{"compound": "Sc3SiS2", "space_group": "Immm", "system": "-0.5% biaxial strain in the (001) plane", "method": "mBEEF", "density of states within about 0.2 eV of the Fermi level [states/eV per atom]": 0.288}
{"compound": "HfAgGe2", "space_group": "P4/nmm, no. 129", "method": "HSE03", "density of states within about 0.2 eV of the Fermi level [states/eV per atom]": 0.388}